r2SCAN meta-GGA predicts that an O atom (bonded to 2 In and 2 Zn; 2.86 Å from the defect) at an O vacancy holding two H (charge 0; as two H on metals; the missing O was bonded to 2 Ga and 1 Zn; nearest metals Zn at 1.8 Å, Ga at 2.0 Å, Ga at 2.2 Å, In at 3.6 Å and Zn at 3.7 Å) in a-InGaZnO4 (cooling rate 270 K/ps) (remark: such values missed their lab check; a learned potential made the glass; includes a lasting rearrangement of the glass) has a quadrupole coupling C_Q of ¹⁷O of -2.83 MHz and a field-gradient asymmetry η of 0.77.